Calculated properties

compound & symmetry & theory & result \\
\hline
ScPSe & Pnma & DFT-HSE06 & calculated band gap 0.16 eV \\
Ag₅InF₈ & I4̄ & DFT-r2SCAN & energy above hull 14 meV/atom; cohesive energy 3.33 eV/atom; density 7.25 g/cm³ \\
Sc₂NiRh₅B₂ & P4/mbm & DFT-r2SCAN & states at the Fermi level per eV per atom of its element (Sc 3d) 0.30; states at the Fermi level per eV per atom of its element (Ni 3d) 0.96; states at the Fermi level per eV per atom of its element (Rh 4d) 0.43; states at the Fermi level per eV per atom of its element (B 2p) 0.21 \\
Sc₂RhB₆ & Pbam & DFT-r2SCAN & plasma frequency 2.41 eV; rms Fermi velocity 2.56 ×10⁵ m/s; resistivity times mean free path 24.2 ×10⁻¹⁶ Ω m²; lowest plasma frequency 2.33 eV; highest plasma frequency 2.54 eV; resistivity times mean free path along best axis 22.6 ×10⁻¹⁶ Ω m² \\
Cs₂AuBr & P4/mmm & DFT-HSE06 & calculated band gap 2.67 eV \\
MgPtIn₂ & Cmcm & DFT-r2SCAN & interband ε2 (3 eV) 16; interband ε2 (5 eV) 4.6 \\
CeMgSi2 & I41/amd & DFT-r2SCAN & mean Bader basin volume (Ce) 22.1 Å³; mean Bader basin volume (Mg) 8.2 Å³; mean Bader basin volume (Si) 26.7 Å³ \\
YbSnI4 & P2/m & r2SCAN shifted to the HSE06 gap+SOC & refractive index at long wavelengths 2.25; electronic permittivity 5.08; refractive index at 589 nm 2.71; birefringence at long wavelengths 0.184; birefringence at 589 nm 0.617; onset of direct absorption at 1 per μm 2.04 eV \\
Na2AgP4O12 & C2/c & DFT-r2SCAN & site moments (Ag) 0.54 μB \\
Li₄AlAsO₆ & C2 & DFT-r2SCAN & nearest neighbours (As–O) 1.84 Å; nearest neighbours (Al–O) 1.90 Å; nearest neighbours (Li–O) 1.99 Å \\
C₁₄H₂₀N₂O₂ & P2₁/c & r2SCAN+rVV10 shifted to the HSE06 gap & onset of direct absorption at 1 per μm 4.05 eV; calculated onset above band gap 0.00 eV; onset of direct absorption at 10 per μm 4.07 eV; direct absorption at 589 nm 0.00 per μm; efficiency of an ideal solar cell 0.5 μm thick by direct absorption 0.0 % \\
Nd₃NiAlS₇ & P6₃ & DFT-r2SCAN & mean electron effective mass 5.30 m_e \\